First-principles data

formula, space group, experimental value, functional, result
CuInTe2, R3m, CuInTe2 (I-42d): formation enthalpy -107.1 kJ/mol, r2SCAN+rVV10, ΔH_f -0.28 eV/atom
AgVF6, R-3m, -, r2SCAN, m_e* (DOS) 19 mₑ; effective density of states at the conduction band edge at 300 K 2e+21 cm^-3; energy distance from the lowest conduction band to the next 0.00 eV; effective mass of holes 6.4 mₑ; density of states effective mass of holes 22 mₑ; N_V (300 K) 2.6e+21 cm^-3
TaNbRhPt, Pmmm, -, r2SCAN, C11 328 GPa; C12 251 GPa; C13 171 GPa; C22 327 GPa; C23 169 GPa; C33 447 GPa
Mn2Zr3Mg, No. 123, -, r2SCAN, C_abs/V of a small sphere in water (400–700 nm) 17 μm²/μm³; C_abs/V of a small sphere in water (700–1350 nm) 5.1 μm²/μm³
MnNiCsCl6, No. 5, -, r2SCAN+U+rVV10 shifted to the HSE06 gap, long-wavelength limit of the optical refractive index n_∞ 1.82; electronic dielectric constant 3.33; refractive index at a wavelength of 589 nm 1.97; long-wavelength birefringence 0.221; birefringence (λ = 589 nm) 0.523; direct-transition absorption onset at α = 1 × 10⁴ cm⁻¹ 1.83 eV
Mg5ScLa2, No. 139, -, r2SCAN, position of the reflectivity dip 660 nm; R_min at the reflectivity dip 62 %
K3VO4·7H2O, No. 4, -, r2SCAN, theoretical electronic band gap 4.57 eV
C8H6Cl2CuN2, No. 12, -, r2SCAN+rVV10, total magnetic moment per atom 0.00 μ_B/atom